OsAl in Pm-3m, hydrogen trapped by the osmium vacancy, H next to 1 Os and 4 Al by r²SCAN => q_Bader(H) -0.42 e, H Bader volume 5.6 Å³
TiSi in Pnma, interstitial H (H_i) diffusion, at the highest saddle for diffusion in three dimensions, H next to 1 Si and 2 Ti by r²SCAN => q_Bader(H) -0.72 e, H Bader volume 4.8 Å³
one H atom captured in an O vacancy in a-InGaZnO_x (In:Ga:Zn = 5:1:6), charge 0, with H bonded to Zn at 1.73 Å, In at 2.06 Å, and 2.51 Å from the nearest O by r²SCAN (remark: a learned potential made the glass) => Bader atomic charge of H -0.48 e
H at an O vacancy site in amorphous In Ga oxide with In and Ga in the atomic ratio 2:1, charge 0, with H bonded to Ga at 1.83 Å, In at 2.03 Å, In at 2.43 Å, and 2.47 Å from the nearest O by r²SCAN (remark: a learned potential made the glass) => Bader atomic charge of H -0.51 e
H at an O vacancy site in amorphous In Ga oxide with In and Ga in the atomic ratio 3:1, charge 0, with H bonded to Ga at 1.54 Å, and 2.27 Å from the nearest O by r²SCAN (remark: a learned potential made the glass) => Bader atomic charge of H -0.38 e
V_O–H complex with a single H in a-InGaZnO4 (quenched at 270 K/ps), charge 0, with H bonded to Zn at 1.69 Å, In at 1.94 Å, and 2.39 Å from the nearest O by r²SCAN (remark: a learned potential made the glass) => Bader atomic charge of H -0.45 e
H at an O vacancy site in amorphous Ga Zn oxide with Ga and Zn in the atomic ratio 1:2, charge 0, with H bonded to Ga at 1.58 Å, and 2.70 Å from the nearest O by r²SCAN (remark: a learned potential made the glass) => Bader atomic charge of H -0.44 e
an O vacancy holding one H in amorphous Ga-Zn oxide (Ga:Zn = 1:1), charge 0, with H bonded to Zn at 1.69 Å, Zn at 1.69 Å, and 2.68 Å from the nearest O by r²SCAN (remark: a learned potential made the glass) => Bader atomic charge of H -0.45 e
MoN in Pnma, interstitial H (H_i) diffusion, at the highest saddle for diffusion along [010], H next to 1 N, host N displaced off the lattice sites by r²SCAN => q_Bader(H) 0.16 e, H Bader volume 1.9 Å³
added hydrogen atom in amorphous TaN, in one cell, at the most stable site, with nearby atoms Ta 1.86, Ta 1.92, N 2.23 Å away by r²SCAN (remark: a learned potential made the glass) => Bader atomic charge q(H) -0.44 e, approximate partial volume of H 3.0 Å³, maximum host-atom displacement (N atom) 0.40 angstrom
one H atom captured in an O vacancy in a-InSnZnO_x (In:Sn:Zn = 3:1:2), charge 0, with H bonded to Zn at 1.75 Å, Zn at 1.75 Å, Zn at 1.95 Å, and 2.80 Å from the nearest O by r²SCAN (remark: a learned potential made the glass) => Bader atomic charge of H -0.48 e
added hydrogen atom in amorphous Ta36Si14N50, in one cell, at the most stable site, with nearby atoms Ta 1.85, Ta 1.86, N 2.39 Å away by r²SCAN (remark: a learned potential made the glass) => Bader atomic charge q(H) -0.46 e, approximate partial volume of H 2.2 Å³, maximum host-atom displacement (Ta atom) 0.13 angstrom
BAs in F-43m, H in an interstitial site at the coherent twin boundary with (111) twin plane, a rotation twin, charge +1 by r²SCAN => Q_Bader(H), lowest-energy fault site -0.48 e, distance between hydrogen and its closest atom at the energetically most favorable site in the fault 1.272 angstrom, hydrogen Bader net charge away from the fault (bulk-like site) -0.49 e, nearest-neighbor distance of H far from the fault 1.267 angstrom
H at an O vacancy site in amorphous In Zn oxide with In and Zn in the atomic ratio 1:5, charge 0, with H bonded to Zn at 1.67 Å, In at 2.22 Å, and 2.82 Å from the nearest O by r²SCAN (remark: a learned potential made the glass) => Bader atomic charge of H -0.45 e
Pd2Si in P-62m, interstitial H (H_i) diffusion, at the highest saddle for diffusion within the (001) plane, H next to 3 Pd and 2 Si by r²SCAN => q_Bader(H) -0.16 e, H Bader volume 3.4 Å³
H at an O vacancy site in amorphous In Ga oxide with In and Ga in the atomic ratio 1:2, charge 0, with H bonded to Ga at 1.66 Å, In at 2.10 Å, and 2.53 Å from the nearest O by r²SCAN (remark: a learned potential made the glass) => Bader atomic charge of H -0.47 e